DFT results

[HSE06] vacancy on the Si site near the SiO₂-on-4H-SiC(11̄00) interface, 0.2 Å into 4H-SiC from interface 2, site bonded to 3 C + 1 O (remark: one site in one model; a metastable level; the defect moves or rebonds away from this site; a broken-symmetry spin state; this method missed its lab check; includes rebonding): vertical transition level for charge 0 to -1 above the VBM of 4H-SiC = 2.85 eV, lattice relaxation energy following the vertical 0 → -1 transition = 0.45 eV, vertical transition level for charge -1 to 0 above the VBM of 4H-SiC = 0.34 eV, lattice relaxation energy following the vertical -1 → 0 transition = 2.06 eV, configuration coordinate displacement ΔQ for the 0/-1 transition = 12.6 amu^½ Å